DFT results

Task: estimate the PBEsol result for GaN (wurtzite), Li content 16.7% and Ta content 16.7% of cation sites (no applied stress, one quasirandom Ga₃₂Li₈Ta₈N₄₈ supercell, single-domain homogeneous reversal by way of the h-BN-type structure) (remark: the same calculation in r2SCAN+rVV10 missed its lab check; real films switch at far lower fields).
Answer: forward intrinsic coercive field (maximum-slope estimate from the switching path) 14.6 MV/cm and backward intrinsic coercive field (maximum-slope estimate from the switching path) 16.6 MV/cm

Task: estimate the PBEsol result for the polar Pca2₁ phase of ZrO₂ with 3.12 cat.% Zn and compensating vacancies on 1.56% of O sites ((111)-oriented film at 0% epitaxial strain, biaxial, one Zr₃₁ZnO₆₃ special quasirandom structure, uniform switching in which polar layers become spacers and vice versa) (remark: the same calculation in r2SCAN+rVV10 missed its lab check; real films switch at far lower fields).
Answer: forward intrinsic coercive field (maximum-slope estimate from the switching path) 8.8 MV/cm and backward intrinsic coercive field (maximum-slope estimate from the switching path) 6.6 MV/cm

Q: What does r2SCAN+rVV10 give for the polar Pca2₁ phase of HfO₂ with 6.25 cat.% La and compensating vacancies on 1.56% of O sites ((001) thin film, in-plane biaxial strain -3%, one Hf₃₀La₂O₆₃ quasirandom supercell, homogeneous ferroelectric switching with the path passing through the tetragonal polymorph) (remark: this method missed its lab check; the tetragonal structure is distorted; real films switch at far lower fields)?
A: The forward intrinsic coercive field (maximum-slope estimate from the switching path) is 22.8 MV/cm and the backward intrinsic coercive field (maximum-slope estimate from the switching path) is 14.0 MV/cm.